First-principles data

According to r2SCAN-D4//ωB97X-D3(BJ), SiH2Cl2 + HCl → SiHCl3 + H2 (gas-phase protonolysis) has a molar reaction enthalpy ΔrH at T = 298 K of -88.2 kJ mol⁻¹.
According to CCSD(T)//ωB97X-D3(BJ), Ga(CH3)3 + HI → Ga(CH3)2I + CH4 (gas-phase protonolysis) has a molar reaction enthalpy ΔrH at T = 298 K of -157.9 kJ mol⁻¹.
At the PBE0-D3(BJ)//ωB97X-D3(BJ) level, the gas-phase reaction Mo(MeCp)(CO)2(NO) + SiH(NH2)3 → MoH(CO)2(NO) + Si(NH2)3(cyclo[C(CH3)CHCHCHCH]) (second reactant: a molecular model of a hydride on nitride; surface modeled: silicon nitride) (remark: not checked against measurements) shows a molar reaction enthalpy ΔrH at T = 298 K of 305.0 kJ mol⁻¹.
According to ωB97M(2)//PBE0-D3(BJ), the gas-phase reaction CF3CHCHC(CF3)O → CF2CHCHC(CF3)O + F (remark: not checked against measurements) has an enthalpy change for the reaction at 298 K of 440.9 kJ mol⁻¹.
According to ωB97M-V//PBE0-D3(BJ), the gas-phase reaction CoCp(CO)2 + HF → CoF(CO)2 + CpH (remark: not checked against measurements; unsure, as CCSD(T) disagrees; a ground state's spin is unsure) has a ΔH(298 K) of reaction of 95.9 kJ mol⁻¹, a reaction free energy at 298 K and 1 bar of 77 kJ mol⁻¹, a reaction free energy at 500 K and 1 bar of 64 kJ mol⁻¹ and a reaction free energy at 700 K and 1 bar of 52 kJ mol⁻¹.
According to rev-vdW-DF2//PBE0-D3(BJ), the gas-phase reaction Al(CH3CH(CH3)O)(CH3)2 → Al(CH3)2 + CH3CH(CH3)O (remark: not checked against measurements) has an enthalpy change for the reaction at 298 K of 466.5 kJ mol⁻¹.
According to r2SCAN-D4//PBE0-D3(BJ), the gas-phase reaction Sn(nPr)Cl3 → SnHCl3 + propene (remark: not checked against measurements) has a ΔH(298 K) of reaction of 128.1 kJ mol⁻¹.
According to PBE0-D3(BJ)//ωB97X-D3(BJ), the gas-phase addition RuO4 + H2O → RuO3(OH)2 (remark: not checked against measurements; a species has a lower, rearranged form) has a molar reaction enthalpy ΔrH at T = 298 K of 99.8 kJ mol⁻¹.
At the r2SCAN-D4//ωB97X-D3(BJ) level, the gas-phase protolysis CoCp(CO)2 + HCOOH → Co(HCOO)(CO)2 + CpH (remark: the same calculation in ωB97M-V missed its lab check on transition metals' reaction enthalpies) shows a molar reaction enthalpy ΔrH at T = 298 K of 106.8 kJ mol⁻¹.
According to optB88-vdW//PBE0-D3(BJ), the gas-phase reaction AlBr2I → AlBrI + Br (remark: not checked against measurements) has an enthalpy change for the reaction at 298 K of 379.5 kJ mol⁻¹.
At the PBE0-D3(BJ) level, the gas-phase reaction HfCpEt3 → HfCpHEt2 + C2H4 (remark: not checked against measurements) shows a ΔH(298 K) of reaction of 126.3 kJ mol⁻¹ and a ΔS(298 K, 1 bar) for the reaction of 131 J/(mol K).
According to CCSD(T)//ωB97X-D3(BJ), the ligand redistribution WOCl4(g) + SiH2I2(g) → WOCl3I(g) + SiH2ClI(g) (remark: not checked against measurements) has a molar reaction enthalpy ΔrH at T = 298 K of -8.1 kJ mol⁻¹.
At the r2SCAN-D4//PBE0-D3(BJ) level, the gas-phase reaction WO2Cl → WO2 + Cl shows an enthalpy change for the reaction at 298 K of 481.7 kJ mol⁻¹.
According to ωB97M(2)//PBE0-D3(BJ), the gas-phase reaction InMe2(vinyl) → InHMe2 + C2H2 (remark: not checked against measurements) has a ΔH(298 K) of reaction of 155.7 kJ mol⁻¹.
At the ωB97M-V//PBE0-D3(BJ) level, the gas-phase reaction Al(OiPr)3 + HF → AlF(OiPr)2 + iPrOH (remark: not checked against measurements) shows a ΔH(298 K) of reaction of -42.2 kJ mol⁻¹, a reaction free energy at 298 K and 1 bar of -58 kJ mol⁻¹, a reaction free energy at 500 K and 1 bar of -72 kJ mol⁻¹ and a reaction free energy at 700 K and 1 bar of -85 kJ mol⁻¹.
According to ωB97M-V//ωB97X-D3(BJ), the abstraction reaction AlCl3 + SiCl3 → AlCl2 + SiCl4 in the gas phase has a molar reaction enthalpy ΔrH at T = 298 K of 25.1 kJ mol⁻¹, a ΔrG(100 °C, 1 bar) of 29.6 kJ mol⁻¹, a ΔrG(200 °C, 1 bar) of 30.8 kJ mol⁻¹, a ΔrG(300 °C, 1 bar) of 32.0 kJ mol⁻¹ and a ΔrG(400 °C, 1 bar) of 33.2 kJ mol⁻¹.
According to r2SCAN+rVV10//PBE0-D3(BJ), the gas-phase reaction Al(C2H5)2(hfac) → Al(C2H5)(hfac) + C2H5 (hfac: hexafluoroacetylacetonate) (remark: not checked against measurements) has an enthalpy change for the reaction at 298 K of 211.5 kJ mol⁻¹.
At the ωB97M(2)//PBE0-D3(BJ) level, the gas-phase reaction Al(C2H5)2(MeCp) → Al(C2H5)(MeCp) + C2H5 (remark: not checked against measurements) shows an enthalpy change for the reaction at 298 K of 304.2 kJ mol⁻¹.
According to ωB97M(2)//PBE0-D3(BJ), the gas-phase reaction WOI2 → WI2 + O (remark: not checked against measurements) has an enthalpy change for the reaction at 298 K of 755.1 kJ mol⁻¹.
At the PBE0-D3(BJ) level, the gas-phase reaction CH3N(CH3)CH2CHCH2 → N(CH3)2 + CH2CHCH2 (remark: not checked against measurements) shows an enthalpy change for the reaction at 298 K of 250.0 kJ mol⁻¹ and a reaction entropy change, ΔSr, at 298 K and 1 bar of 185 J/(mol K).
According to rev-vdW-DF2//PBE0-D3(BJ), the gas-phase reaction Al(C2H5)2F → Al(C2H5)(CH2)F + CH3 (remark: not checked against measurements) has an enthalpy change for the reaction at 298 K of 341.9 kJ mol⁻¹.
According to CCSD(T)//ωB97X-D3(BJ), the ligand redistribution BBr3(g) + AlH(CH3)2(g) → BHBr2(g) + Al(CH3)2Br(g) (remark: not checked against measurements) has a molar reaction enthalpy ΔrH at T = 298 K of -109.9 kJ mol⁻¹.
According to r2SCAN-D4//ωB97X-D3(BJ), the gas-phase reaction HfCl4 + Si(OOH)(OSiH3)3 → Hf(OOSi(OSiH3)3)Cl3 + HCl (second reactant: a molecular model of a hydroperoxide; surface modeled: silica) (remark: not checked against measurements; the new group bends back onto the metal, which a surface may not allow) has a molar reaction enthalpy ΔrH at T = 298 K of -28.5 kJ mol⁻¹.
According to ωB97M-V//PBE0-D3(BJ), the gas-phase reaction Ru(EtCp)Et(CO)2 + NH3 → Ru(EtCp)(NH2)(CO)2 + C2H6 (remark: not checked against measurements) has a ΔH(298 K) of reaction of 17.3 kJ mol⁻¹, a reaction free energy at 298 K and 1 bar of 14 kJ mol⁻¹, a reaction free energy at 500 K and 1 bar of 10 kJ mol⁻¹ and a reaction free energy at 700 K and 1 bar of 7 kJ mol⁻¹.